According to r2SCAN+rVV10, silver replacing germanium in α-GeSe in Pnma has a distance from the Ag atom to its nearest neighbour, Se (charge -1) of 2.77 Å and a displacement of the Ag atom from the lattice site (charge -1) of 0.72 Å.

At the RPBE//r2SCAN+rVV10 level, the reaction 1/2 Br2(g) → Br(surface) on clean Pd(111) surface after uptake of 1.3 Br atoms/nm² (0.79 nm² supercell) (remark: r2SCAN+rVV10 missed its lab check; its electronic state is in doubt; r2SCAN+rVV10's magnetism here may be an artefact) shows a mean reaction energy (from zero up to this coverage) of -1.30 eV.

According to RPBE//r2SCAN+rVV10, the removal of one surface atom as NH3(g) on H-adsorbed ZrN(100) (θ = 7.2 H/nm², initially adsorbate-free surface) (0.84 nm² supercell) (remark: not checked against measurements; a rebuilt layer, which a real surface needn't reach; an upper bound) has a removal energy (at the easiest site found, with any ligands taken from the surface) of 1.60 eV.

At the TASK on r2SCAN geometries level, O-substituted SiGe (F-43m, 1.56% O occupancy on the Ge site, 3.7×10²⁰ cm⁻³) (ordered alloy, periodic array of neutral dopants, at the undoped r2SCAN lattice, site symmetry mm2, no spin-orbit coupling) (remark: not checked against measurements; other states lie between the host-like edges) shows a calculated change in the band gap on doping (between the host-like band edges) of 0.017 eV.

According to RPBE//rev-vdW-DF2, the reaction Ru(cymene)(chd)* → Ru(chd)* + cymene* on Ru(10-15) (chd: 1,3-cyclohexadiene, cymene: p-cymene) (remark: the barrier may be too low, as DFT didn't follow the whole path) has an energy of the transition state relative to the gas-phase reactant of -1.27 eV.

According to RPBE//r2SCAN+rVV10, the reaction W(CO)6 → W(CO)5* + CO* (dissociative adsorption) on pristine Ag(111) surface (1.15 nm² supercell) (remark: r2SCAN+rVV10 missed its lab check on barriers) has an activation barrier (from the adsorbed state) of 1.95 eV, a transition-state energy (relative to the separated reactants) of 2.31 eV, a reverse barrier of 0.70 eV and an overall barrier (largest rise from any state to a later one) of 2.31 eV.

According to r2SCAN, a Ga atom (bonded to 4 O at 1.82 to 1.90 Å) in non-crystalline In–Ga–Zn oxide with [In]:[Ga]:[Zn] = 2:1:3 (pristine, quenched model 4) (remark: such values missed their lab check; a learned potential made the glass; the sign means little, as η is near 1) has a quadrupole coupling C_Q of ⁷¹Ga of 14.0 MHz and a field-gradient asymmetry η of 0.92.

According to r2SCAN+rVV10, the etch step SF6(g) → F and SF5, at the surface (SF6 breaking its S-F bond) on bare zinc-blende ZnS(110) (1.22 nm² supercell) (remark: not checked against measurements; other bonds change too) has a reaction energy (from the separated reactants to the product) of 1.50 eV.

At the rev-vdW-DF2 level, the reaction N2H4* → NH2NH* + H* on Rh(111) precovered with 1.9 (Cp) per nm² (1.57 nm² cell) (remark: this method missed its lab check on clean surfaces' barriers) shows an activation barrier from the adsorbed reactant of 0.81 eV and a reverse activation barrier from the separately adsorbed products of 1.21 eV.

According to r2SCAN+rVV10, a single Ag adatom on Mo(211) (remark: this method missed its lab check on metal adatoms; the slab's magnetism may be an artefact) has an adsorption energy from the free atom (negative if bound) of -3.387 eV.

According to r2SCAN on r2SCAN+rVV10 geometries, a C atom (in C4H12InN2; bonded to 3 H and N; C-N 1.46 Å; one of 2 alike) of the adsorbed product of the step O-H* + In(NMe2)3 → O-In(NMe2)2* + HNMe2 on hydroxylated wurtzite ZnO(0001), with 5.6 bridging OH per nm² (coverage 0.92 per nm²) (remark: the slab has an unscreened polarization field; the product may have lower forms) has a Bader charge of C (ground state) of 0.31 e, a Bader charge of C (with the core hole, counting its charge) of -0.78 e, an adsorbate's gain of Bader electrons with the core hole (which overstates the charge transfer) of 0.17 and a range of the initial-state C 1s shifts over the like atoms (highest less lowest) of 0.05 eV.

At the PBEsol on rescaled r2SCAN geometries level, one chlorine atom introduced into the amorphous Ta₇₅Si₂₅ structure (one supercell, lowest-energy site, neighbors Ta 2.39, Ta 2.44, Ta 2.51, Ta 2.51, Ta 2.60, Ta 2.80 Å, no zero-point energy) (remark: not checked against measurements; a most stable site has a host atom moved to another place, and a lower one may have been missed; a learned potential made the glass) shows a solution energy at the most stable site (per atom, from Cl2 gas) of 0.84 eV.